First-principles data

Calculations on Zr6BSnSi (P-6) with BLYP yield a near-Fermi-level density of states (DOS, window half-width ≈ 0.2 eV) of 0.757 states/eV per atom.